Y6SeS5 (C2/m) by r2SCAN meta-GGA => ρλ figure of merit along the worst transport axis 26.3 ×10⁻¹⁶ Ω m²
B4 Co4 Ta1 Y1 (P4/mmm, #123) by r2SCAN meta-GGA => ρλ figure of merit along the worst transport axis 13.0 ×10⁻¹⁶ Ω m²
Pd5CuZn2 (Pbam) by r2SCAN meta-GGA => ρλ figure of merit along the worst transport axis 21.0 ×10⁻¹⁶ Ω m²
Co2 In1 Sc8 (Imm2, #44) by r2SCAN meta-GGA => ρλ figure of merit along the worst transport axis 74.1 ×10⁻¹⁶ Ω m²
C40 tantalum disilicide by r2SCAN meta-GGA => ρλ figure of merit along the worst transport axis 20.3 ×10⁻¹⁶ Ω m²
As2 Cu2 Ge1 Si1 Ti2 (P-4m2, #115) by r2SCAN meta-GGA => ρλ figure of merit along the worst transport axis 49.3 ×10⁻¹⁶ Ω m²
Pd8 Ti2 V1 (C2/m, #12) by r2SCAN meta-GGA => ρλ figure of merit along the worst transport axis 32.3 ×10⁻¹⁶ Ω m²
Ca2Ni7P4 (Pmn21) by r2SCAN meta-GGA => ρλ figure of merit along the worst transport axis 53.8 ×10⁻¹⁶ Ω m²
Pt4 Ru1 W1 (C2/m, #12) by r2SCAN meta-GGA => ρλ figure of merit along the worst transport axis 12.0 ×10⁻¹⁶ Ω m², spin polarisation of the current 5 %
SrRhC2 (P41) by r2SCAN meta-GGA => ρλ figure of merit along the worst transport axis 36.4 ×10⁻¹⁶ Ω m²
CaRh3Si7 (R-3c) by r2SCAN meta-GGA => ρλ figure of merit along the worst transport axis 42.9 ×10⁻¹⁶ Ω m²
Ag1 Hf2 Pd9 (P4/mmm, #123) by r2SCAN meta-GGA => ρλ figure of merit along the worst transport axis 49.7 ×10⁻¹⁶ Ω m²
Cr1 Mn2 Te4 (Imma, #74) by r2SCAN+rVV10 => ρλ figure of merit along the worst transport axis 38.8 ×10⁻¹⁶ Ω m², spin polarisation of the current 100 %
Sr4Au2Zn (R-3m) by r2SCAN meta-GGA => ρλ figure of merit along the worst transport axis 20.7 ×10⁻¹⁶ Ω m²
Ge1 Ir1 Ti1 (Ima2, #46) by r2SCAN meta-GGA => ρλ figure of merit along the worst transport axis 49.7 ×10⁻¹⁶ Ω m², spin polarisation of the current -15 %
Ca3InP (C2/m) by r2SCAN+rVV10 => ρλ figure of merit along the worst transport axis 604 ×10⁻¹⁶ Ω m²